Simulation summary

Q: What does r2SCAN+rVV10 give for a Pca2_1 HfO₂ (011) slab in vacuum (8 cation layers) (polar axis c, at -3% biaxial strain, bare) (remark: not checked against measurements; it may have no barrier to the lower form; only metastable)?
A: The d_1,2 (cation layers numbered from the P+ surface) is 1.908 Å, the d_2,3 (cation layers numbered from the P+ surface) is 1.818 Å, the d_3,4 (cation layers numbered from the P+ surface) is 1.787 Å, the d_4,5 (cation layers numbered from the P+ surface) is 1.875 Å, the d_5,6 (cation layers numbered from the P+ surface) is 1.778 Å and the d_6,7 (cation layers numbered from the P+ surface) is 1.984 Å.